First-principles data

Nb3Hf2 (No. 139) was studied in DFT (r2SCAN), where its volume equals 20 Å³ per atom. Sn5Ru4Ni2Y3 (No. 71) was studied in DFT (r2SCAN), where its lowest optical vibration at Γ equals -26 cm⁻¹ and its highest vibration at Γ, without the longitudinal shift equals 263 cm⁻¹. Experiment gives HgBr2 (Cmc21) a formation enthalpy of -170.7 kJ/mol (298 K). Within r2SCAN+D4, HgBr2 (Cmc21) is found to have an energy of formation of -0.6 eV per atom. Within r2SCAN+rVV10, AlCdSbTe (No. 9) is found to have a net moment of 0.0 μB per atom.